[r²SCAN] amorphous phase of In-Ga-Zn-O with 3:1:2 cation stoichiometry, In atom (bonded to 5 O; 3.68 Å from the defect) at an O vacancy (charge +2; the missing O was bonded to 2 In, 1 Ga and 1 Zn; nearest metals In at 2.0 Å, Ga at 2.1 Å, In at 2.6 Å, Zn at 2.8 Å and Zn at 3.2 Å) (remark: not checked against measurements; a learned potential made the glass; includes a lasting rearrangement of the glass; without the cell's charged background, about 0.2 eV higher per unit of positive charge; with the core hole its sign may differ): initial-state In 1s binding-energy shift (relative to its element's mean in the defect-free film) = 0.20 eV, initial-state In 1s binding-energy shift (relative to the same atom without the defect) = -0.20 eV